DFT results

* YSc2S3 (P-3m1), neutral V_Y center, 24-atom cell, μi = μi(pure element): PET-OMat-S (machine-learned potential) defect formation energy 0.93 eV
* In6TaVO8 (Pmm2): MS1 (remark: doubtful: it includes the strain energy of another functional's geometry) energy of mixing from In3VO4 and In3TaO4 in the Imm2 structure -1.190 meV/atom
* Al5GaNP3As2 (Pm): DFT (r2SCAN) mean distance from Ga to its nearest neighbour 2.021 Å, mean distance from Al to its nearest neighbour 2.216 Å
* Co2Cu5 (C2/m), (0 0 1) surface plane, film 7.6 angstroms in thickness: vdW-DF-cx work function 4.28 eV
* La2Cu2O5 (Pbam), As_Cu center, on 1 of 8 sublattice sites: DFT-PBEsol density of states within about 0.4 eV of the Fermi level 0.204 states/eV per atom
* ordered Rb0.5Li0.5Br (Immm): DFT-PBEsol calculated smallest direct gap 4.149 eV
* ordered Cs0.5K0.5NaTe (P-3m1), (11-20) surface plane, film 10.7 angstroms in thickness: DFT-PBEsol electron affinity 2.17 eV
* TiCoAl2 (P4/mmm), neutral V_Co center, 32-atom supercell: AM05 density of states within about 0.4 eV of the Fermi level 0.749 states/eV per atom
* Hf2Zr3C2N3 (R3m): DFT (LDA) (remark: doubtful) density of states within about 0.4 eV of the Fermi level 0.227 states/eV per atom
* MgCu2P2O8 (P1), neutral V_Cu center (site 2 of 2), 26-atom supercell: DFT (r2SCAN) calculated widest gap near the Fermi level 4.169 eV, calculated gap between filled and empty levels 0.000 eV
* Mo6ScCo17 (C2): HSE12s density of states within about 0.4 eV of the Fermi level 0.476 states/eV per atom
* In2AsBi (I-42d), (110) surface, 4.6 Å film: hybrid DFT (HSE06) ionization potential 5.04 eV